Calculated properties

BaCaZn (space group Cmcm) was studied in r²SCAN+rVV10, where its calculated band-gap energy equals 0.00 eV.

RbLiMgO$_{2}$ (space group C2/m) was studied in r2SCAN, where its calculated band-gap energy equals 4.10 eV.

Sr4TmO(BO3)3 (space group Cm) was studied in HSE06 (remark: 4f levels left out), where its calculated band-gap energy equals 5.88 eV.

Within GW (G₀W₀@r²SCAN), elpasolite Rb$_{2}$NaSmF$_{6}$ (remark: 4f levels left out) is found to have a calculated band-gap energy of 10.88 eV.

Ba$_{2}$SiSe$_{2}$S$_{2}$ (space group P2$_{1}$/m) was studied in HSE06, where its calculated band-gap energy equals 3.71 eV.

YInSe$_{3}$ (space group R3m) was studied in HSE06, where its calculated band-gap energy equals 1.52 eV.

MgHfO3 (space group R3c) was studied in DD-r²SCANH with spin-orbit coupling, where its calculated band-gap energy equals 8.16 eV.

Ni$_{7}$Pt (space group Fm$\bar{3}$m) was studied in r2SCAN, where its calculated band-gap energy equals 0.00 eV.